* Na–Cd pair (neutral atoms, isolated), lowest electronic state found, relative to the separated-atom limit: scalar-relativistic ωB97M-V (remark: not checked against measurements) interaction energy ΔE_int at 0.2 Å 9633.5 eV, interaction energy ΔE_int at 0.25 Å 5919.4 eV, interaction energy ΔE_int at 0.3 Å 3890.9 eV, interaction energy ΔE_int at 0.35 Å 2709.4 eV, interaction energy ΔE_int at 0.4 Å 1948.0 eV, interaction energy ΔE_int at 0.45 Å 1410.4 eV
* Tc–Sn pair (neutral atoms, isolated), lowest electronic state found, relative to the separated-atom limit: scalar-relativistic LDA (remark: not checked against measurements) interaction energy ΔE_int at 0.8 Å 592.7 eV, interaction energy ΔE_int at 0.9 Å 365.2 eV, interaction energy ΔE_int at 1 Å 234.2 eV, interaction energy ΔE_int at 1.1 Å 152.8 eV, interaction energy ΔE_int at 1.2 Å 99.79 eV, interaction energy ΔE_int at 1.3 Å 64.91 eV
* an isolated pair of neutral Ga and Lu atoms, lowest electronic state found, relative to the separate atoms: scalar-relativistic LDA (remark: not checked against measurements) interaction energy ΔE_int at 0.8 Å 434.7 eV, interaction energy ΔE_int at 0.9 Å 261.7 eV, interaction energy ΔE_int at 1 Å 162.4 eV, interaction energy ΔE_int at 1.1 Å 102.5 eV, interaction energy ΔE_int at 1.2 Å 65.31 eV, interaction energy ΔE_int at 1.3 Å 41.99 eV
* S–Y pair (neutral atoms, isolated), lowest electronic state found, relative to the separated-atom limit: scalar-relativistic LDA (remark: not checked against measurements) interaction energy ΔE_int at 0.2 Å 11367.6 eV, interaction energy ΔE_int at 0.25 Å 6957.1 eV, interaction energy ΔE_int at 0.3 Å 4537.3 eV, interaction energy ΔE_int at 0.35 Å 3134.5 eV, interaction energy ΔE_int at 0.4 Å 2261.8 eV, interaction energy ΔE_int at 0.45 Å 1643.3 eV